Simulation summary

Formula & Symmetry & System & Theory & Remark & Change in the work of rigid separation from the pure host value, per tin atom [eV] & Peak cohesive stress in unrelaxed cleavage, approximated by the stress at r2SCAN's peak-stress opening [GPa] & Relative change in maximum cleavage stress with respect to the pristine crystal, estimated at the separation where the r²SCAN traction peaks [%] \\
\hline
cobalt disilicide & Fm-3m & (111) cleavage with Sn replacing Si atoms at the fracture plane, fluorite-type structure, 2.05 Sn per nm² or 1 per 4 primitive cells of the plane, neutral cell, cut between atomic planes 1.53 Å apart, with Si outermost on both sides & RPBE on rescaled r2SCAN geometries & not checked against measurements & -1.18 & 21.8 & -13.3 \\